r2SCAN gives HfCoSi (Pnma, No. 62) an atomic volume of 14.2 Å3/atom. PBEsol gives LaPtGa2Ge (Fmm2, No. 42) an atomic volume of 19.8 Å3/atom. PBEsol predicts that Ba4Bi2S (I4/mmm, No. 139) has an atomic volume of 43.5 Å3/atom. r2SCAN+rVV10 gives Co4InSn4Pb3 (Amm2, No. 38) an atomic volume of 18.7 Å3/atom. PET-OMAD-S (machine-learned potential) predicts that Y4ScAg5 (P4/mmm, No. 123) has an atomic volume of 22.2 Å3/atom. r2SCAN+SOC predicts that Ta2Mo3 (R-3m, No. 166) has an atomic volume of 16.5 Å3/atom. PBEsol predicts that Fe3InSn2 (Cmmm, No. 65) (remark: not the ground state) has an atomic volume of 17.1 Å3/atom. PET-OMat-S (machine-learned potential) gives MgCdTe2 (R3m, No. 160) an atomic volume of 35.5 Å3/atom. HSE06 predicts that Ag6NiRh2Au3 (Cmmm) has an atomic volume of 16.6 Å3/atom. PBEsol gives Y2CuZn4Ga3 (P-4m2, No. 115) an atomic volume of 17.2 Å3/atom. SG4 predicts that CaPdO3 (Cmcm, No. 63) has an atomic volume of 11.1 Å3/atom. r2SCAN gives Fe2ZnAl (I-4m2, No. 119) an atomic volume of 12.7 Å3/atom. PET-OMat-S+D3(BJ) (machine-learned potential) predicts that CdTiN2 (Pna21) has an atomic volume of 13.9 Å3/atom. PBEsol predicts that W5Ag (Cmmm, No. 65) has an atomic volume of 15.9 Å3/atom. r2SCAN+rVV10 predicts that Fe2Ga2S5 (P6_3/mmc, No. 194) (remark: not the ground state) has an atomic volume of 18.8 Å3/atom. PET-MAD-S 1.6 (machine-learned potential) predicts that SnPb4Se5S (C2/m, No. 12) has an atomic volume of 29.1 Å3/atom. PBEsol gives Al3GaN2PSb (Amm2, No. 38) an atomic volume of 16.3 Å3/atom. r2SCAN gives CoAgAl2 (P-3m1, No. 164) an atomic volume of 14.2 Å3/atom. PET-MAD-S 1.6 (machine-learned potential) predicts that SrBiCuS2Te (Cmcm, No. 63) has an atomic volume of 26.7 Å3/atom. r2SCAN predicts that Pb6Cd2TeSSe6 (I4mm, No. 107) has an atomic volume of 28.4 Å3/atom. PBEsol predicts that Y2Cd2AlGa (Amm2, No. 38) has an atomic volume of 21.9 Å3/atom. HSE06 predicts that In2AlAs2Sb (Cm, No. 8) has an atomic volume of 28.5 Å3/atom. HSE06 gives Ca2PN3 (Cmce, No. 64) an atomic volume of 12.5 Å3/atom. PBEsol predicts that Pd4Au7 (P-1) has an atomic volume of 16.0 Å3/atom.